formula, system, method, remark, ν_imag(TS) (lower bound) [cm^-1]
dimerized Si(100)-(2×1) with one terminal Si-F bond per dimer atom, "etch step (*Si)2SiF2 + H2O(g) → (*Si)SiF2(OH) + *SiH (H2O breaking the Si-Si back bond; once the site has reacted with 1 F2), 1.18 nm² surface cell", r2SCAN+rVV10, so low a frequency is only rough, 127
"SiO₂ (amorphous, free surface OH: 1.4 nm⁻²)", "etch step (*O)3SiF + HF(g) + HF(g) → (*O)2SiF2 + *OH + HF(g) (HF breaking the Si-O back bond, with a second HF as the proton's relay), Si center, neighbors before reaction F (1.58 Å), O (1.62 Å), O (1.64 Å) and O (1.66 Å), scission of the 1.66 Å bond, 1.45 nm² cell", r2SCAN+rVV10, "one patch of a glass that a learned potential made; one site of one small amorphous model; the surface is metastable, as it has a lower form", 570